Calculated properties

r2SCAN meta-GGA predicts that a neutral missing sulfur atom (V_S) (next to 2 As) in a sheet of AsS₂ (30-atom cell) (remark: doubtful) has an ionization energy of 5.67 eV. HSE06 hybrid DFT predicts that CrRu₂Zn (110) [P4/mmm] (6.1 Å film) (remark: doubtful: it includes the strain energy of another functional's geometry) has a surface energy of 2.70 J/m2.